Computed values

DFT-HSE06 gives a neutral As-on-P antisite (site 6 of 6) in Ga7P6As (Cm) (28-atom cell, from the pure elements) (remark: doubtful: it includes the strain energy of another functional's geometry) a defect formation enthalpy ΔH$_{f}$ of 0.17 eV.

optB86b-vdW predicts that a neutral Sr vacancy (10-fold site) in Sr2OPo (P4/nmm) (32-atom cell, from the pure elements) (remark: doubtful: it includes the strain energy of another functional's geometry) has a defect formation enthalpy ΔH$_{f}$ of 5.59 eV.

DFT-HSE06 gives the neutral P$_{\mathrm{In}}$ defect (site 2 of 2) in In$_{4}$Ga$_{2}$P$_{3}$Sb$_{3}$ (C2) (supercell size: 24 atoms, reference: pure elements) (remark: doubtful: it includes the strain energy of another functional's geometry) a defect formation enthalpy ΔH$_{f}$ of 2.42 eV.

DFT-HSE06 predicts that the neutral Sr$_{\mathrm{Ca}}$ defect (site 2 of 3) in SrCa$_{5}$Ag$_{6}$ (P2/m) (supercell size: 24 atoms, reference: pure elements) (remark: doubtful: it includes the strain energy of another functional's geometry) has a defect formation enthalpy ΔH$_{f}$ of 0.21 eV.

DFT-PBEsol gives the neutral Ga$_{\mathrm{In}}$ defect in InGaF$_{6}$ (P-31c) (supercell size: 48 atoms, reference: pure elements) a defect formation enthalpy ΔH$_{f}$ of -0.25 eV.

PET-OMAD-S (machine-learned potential) predicts that the neutral Zn$_{\mathrm{Zr}}$ defect in HfZrZn$_{4}$ (F-43m) (supercell size: 24 atoms, reference: pure elements) has a defect formation enthalpy ΔH$_{f}$ of 0.78 eV.

DFT-r2SCAN predicts that the neutral V$_{\mathrm{S}}$ defect in TaWSSe$_{3}$ (P-3m1) (supercell size: 36 atoms, reference: pure elements) (remark: doubtful: it includes the strain energy of another functional's geometry) has a defect formation enthalpy ΔH$_{f}$ of 3.81 eV.

DFT-HSE06 gives the neutral V$_{\mathrm{Au}}$ defect (next to 4 Au, 3 Cu and 5 Pd) in Pd$_{3}$Au$_{4}$Cu (C2/m) (supercell size: 32 atoms, reference: pure elements) (remark: doubtful: it includes the strain energy of another functional's geometry) a defect formation enthalpy ΔH$_{f}$ of 1.32 eV.

DFT-PBEsol predicts that the neutral Pt$_{\mathrm{Sc}}$ defect in Mg$_{2}$Sc$_{2}$Pt$_{3}$ (R-3m) (supercell size: 49 atoms, reference: pure elements) has a defect formation enthalpy ΔH$_{f}$ of 1.78 eV.

r²SCAN+SOC gives a neutral C interstitial in Y3Pd8Cu (Cm) (36-atom cell, from the pure elements) (remark: doubtful: it includes the strain energy of another functional's geometry) a defect formation enthalpy ΔH$_{f}$ of 1.09 eV.

TM gives the neutral V$_{\mathrm{C}}$ defect (next to 4 Si) in WSi$_{2}$C$_{3}$ (P3m1) (supercell size: 24 atoms, reference: pure elements) a defect formation enthalpy ΔH$_{f}$ of 1.96 eV.

DFT-r2SCAN predicts that the neutral V$_{\mathrm{As}}$ defect (site 1 of 2) in Ga$_{4}$N$_{3}$As (Pm) (supercell size: 32 atoms, reference: pure elements) has a defect formation enthalpy ΔH$_{f}$ of 0.11 eV.